First-principles data

Task: estimate the r²SCAN result for tetragonal PtIr5 (space group P4/mmm, No. 123).
Answer: abs. cross section per particle volume (small sphere in water, 400–700 nm) 7.3 μm²/μm³ and abs. cross section per particle volume (small sphere in water, 700–1350 nm) 1.7 μm²/μm³

Q: What does r²SCAN give for Y2Cu3Ga (space group Imm2)?
A: The abs. cross section per particle volume (small sphere in water, 400–700 nm) is 33 μm²/μm³ and the abs. cross section per particle volume (small sphere in water, 700–1350 nm) is 4.3 μm²/μm³.

Task: estimate the r²SCAN result for trigonal ZnLi2Rb3F9 (space group P-3m1, No. 164).
Answer: abs. cross section per particle volume (small sphere in water, 400–700 nm) 13 μm²/μm³ and abs. cross section per particle volume (small sphere in water, 700–1350 nm) 12 μm²/μm³

Q: What does r²SCAN give for CaCu5-type Ir5Nd?
A: The abs. cross section per particle volume (small sphere in water, 400–700 nm) is 14 μm²/μm³ and the abs. cross section per particle volume (small sphere in water, 700–1350 nm) is 2.9 μm²/μm³.